{"compound": "HgO", "space_group": "P3221", "system": "+4.5% biaxial strain in the (11-20) plane", "method": "r²SCAN+D3(BJ)", "remark": "doubtful", "mean distance to the nearest neighbour [Å]": 2.027, "shortest distance from Hg to its first shell of neighbours [Å]": 2.026, "longest distance from Hg to its first shell of neighbours [Å]": 2.030}